{"compound": "reaction Ru(chd)(CO)3* → Ru(cyclo[CH2CHCHCHCHCH])(CO)3* + H* on Al-terminated RuAl(100) precovered with 16.1 H per nm²", "system": "1.61 nm² cell, chd: 1,3-cyclohexadiene", "method": "optB88-vdW//rev-vdW-DF2", "remark": "the same calculation in rev-vdW-DF2 missed its lab check on clean surfaces' barriers", "activation barrier from the adsorbed reactant [eV]": 1.24}
{"compound": "the reaction CHC(O)CCHO* → CHCC(CH)O* + O* on Ir(100)", "method": "optB88-vdW//rev-vdW-DF2", "remark": "the same calculation in rev-vdW-DF2 missed its lab check; the barrier may be too low, as DFT didn't follow the whole path", "activation barrier from the adsorbed reactant [eV]": 1.06}
{"compound": "reaction Mo(CH2CHCH2)Cp(CO)2* → Mo(CH2CHCH2)Cp(CO)* + CO* on Mo(110) precovered with 9.1 NH per nm²", "system": "slab area 1.75 × 10⁻¹⁴ cm² per cell", "method": "rev-vdW-DF2", "remark": "this method missed its lab check on clean surfaces' barriers; the layer has a lower arrangement that the search missed", "activation barrier from the adsorbed reactant [eV]": 1.14, "energy of the transition state relative to the gas-phase reactant [eV]": -1.89, "energy of the transition state less that on the clean surface, both relative to the gas [eV]": 2.90}
{"compound": "Pt(CO)2(ads) → Pt(CO)(ads) + CO(ads) on Pt(111)", "method": "optB88-vdW//rev-vdW-DF2", "remark": "the same calculation in rev-vdW-DF2 missed its lab check", "activation barrier from the adsorbed reactant [eV]": 0.13}